DFT-r2SCAN run on Ta2HfVN4 (P4mm), on the lattice of Ta2NbVN4 finished: average nearest-neighbour interatomic distance = 2.134 Å, Hf-site bond length averaged over the 6 nearest neighbours = 2.196 Å
DFT-HSE06 run on KNa2Au3P2 (R-3m), +4.5% shear strain between [1-100] and [0001] finished: average nearest-neighbour interatomic distance = 2.663 Å, distance from potassium to the closest atom in its first coordination shell = 3.500 Å, first-shell K bond distance (max.) = 3.774 Å
DFT-r2SCAN run on NaRbAsH (#156), on the lattice of CsNaAsH finished: average nearest-neighbour interatomic distance = 2.320 Å, Rb-site bond length averaged over the 3 nearest neighbours = 3.172 Å
DFT-HSE06 run on Ca₂RbCl₅ (#71), +3.6% shear strain between [010] and [100] finished: average nearest-neighbour interatomic distance = 2.858 Å, distance from calcium to the closest atom in its first coordination shell = 2.711 Å, first-shell Ca bond distance (max.) = 2.882 Å
DFT-HSE06 run on Ag₂Ca₂SeTeF₂ (#99), on the lattice of Sr2Ag2SeTeF2 finished: average nearest-neighbour interatomic distance = 2.650 Å, Ca-site bond length averaged over the 4 nearest neighbours = 2.451 Å
DFT-r2SCAN run on AuKRbAs (#11), -2.25% biaxial strain in the (010) plane, other dimensions held finished: average nearest-neighbour interatomic distance = 2.933 Å, distance from rubidium to the closest atom in its first coordination shell = 3.428 Å, first-shell Rb bond distance (max.) = 4.198 Å
DFT-r2SCAN run on V4FeW3 (Im-3m), +1.8% shear strain between [110] and [001] finished: average nearest-neighbour interatomic distance = 2.593 Å, distance from vanadium to the closest atom in its first coordination shell = 2.593 Å, first-shell V bond distance (max.) = 2.638 Å
DFT-r2SCAN run on V₂Ba₃O₈ (#166), +1.5% uniaxial strain along [1-100], other dimensions held finished: average nearest-neighbour interatomic distance = 1.931 Å, distance from barium to the closest atom in its first coordination shell = 2.615 Å, first-shell Ba bond distance (max.) = 2.996 Å
DFT-r2SCAN run on SnPb₄Te₅ (#166), -3% biaxial strain in the (0001) plane, other dimensions held finished: average nearest-neighbour interatomic distance = 3.178 Å, distance from tellurium to the closest atom in its first coordination shell = 3.132 Å, first-shell Te bond distance (max.) = 3.207 Å
DFT-r2SCAN run on GaRbAsH (#156), on the lattice of RbAlAsH finished: average nearest-neighbour interatomic distance = 2.112 Å, mean distance between the Ga site and its first-shell neighbors = 1.631 Å
DFT-PBEsol run on WIrO₅ (#107) finished: average nearest-neighbour interatomic distance = 1.842 Å, cell length a = 5.234 Å
DFT-r2SCAN run on VW₂HfC₄ (#123), on the lattice of HfTa2VC4 finished: average nearest-neighbour interatomic distance = 2.221 Å, W-site bond length averaged over the 6 nearest neighbours = 2.222 Å